DFT results

rev-vdW-DF2 run on NbPt2Se4Te2 (Cm) finished: avg. NN distance at the Nb site (8 neighbors) = 2.774 angstrom